According to r2SCAN+rVV10 with HSE06 band edges, O-site S in monoclinic LiTlHPO3 (space group C2, #5) (site 4c at 0.15 0.56 0.59, in equilibrium with the phases into which the crystal would decompose) (remark: further charges may be stable) has an E_form at the VBM (q = +1) of -0.39 eV and an E_form at the VBM (q = 0) of 0.83 eV.

According to r2SCAN, a (001)-oriented surface of monoclinic Sr2B2O5 (space group P21/c, #14) (terminated by O over O and B, from the bulk band edges) has an E_vac − E_CBM of 0.98 eV.

According to HSE06, monoclinic ordered ZrTe0.5Se1.5 (space group Cc, #9) has a calculated electronic band gap of a single layer of 0.79 eV.

At the r2SCAN+rVV10 with HSE06 band edges level, Ag-site Sm in tetragonal AgMg2InSe4 (space group I-42m, #121) (in the growth that favours it most) (remark: further charges may be stable) shows a ΔH_f (E_F = E_VBM + E_g/2) of 1.97 eV.

According to r2SCAN with HSE06 band edges, Al on Ge's site in Ge3SiO8 (space group P3221) (site 3a at 0.27 0 2/3) (remark: further charges may be stable) has a full width at half maximum of the emission band at 300 K for electron capture at charge 0 of 0.81 eV.

At the HSE06 level, As-site C in tetragonal ordered Mg0.5Cd0.5SnAs2 (space group I-4, #82) shows a transition level ε(0/-1) measured from the VBM of 0.02 eV and a transition level ε(0/-1) measured down from the CBM of 0.82 eV.

According to r2SCAN, the (121) surface of YAlS3 (space group Pnma) (ending in S (out of 3 S) over 2 S (out of 3 S) and S) has a surface energy of 0.62 J m⁻².

According to r2SCAN with HSE06 band edges, Zn-site vanadium in tetragonal ordered ZnTe0.2Se0.8 (space group I-4m2, #119) (site 4e at 0 0 0.19, in the growth that favours it most) has an E_form at the VBM (q = +2) of 0.36 eV, an E_form at the VBM (q = +1) of 0.11 eV, an E_form at the VBM (q = 0) of 1.17 eV and an E_form at the VBM (q = -1) of 3.66 eV.